Simulation summary

Ru₅₀Mo₅₀ with an amorphous structure, quenched from the melt
functional: GGA-PBEsol
remark: a learned potential made the glass
shortest Mo–Mo distance: 2.39 Å
minimum Mo–Ru pair distance r_min: 2.37 Å
shortest Ru–Ru distance: 2.44 Å